According to AM05, SrMgIn2Zn2 (P-3m1) has a mean atomic volume of 23.2 Å^3/atom.
According to EAM (force field), Ti2PtPd (P4/mmm) has a mean atomic volume of 16.3 Å^3/atom.